Computed values

Compound, Space group, Method, Energy relative to wurtzite [meV per atom]
rocksalt GaN, No. 225, vdW-DF3-opt2, 467.9
B3 BeS, -, optB86b-vdW, -7.65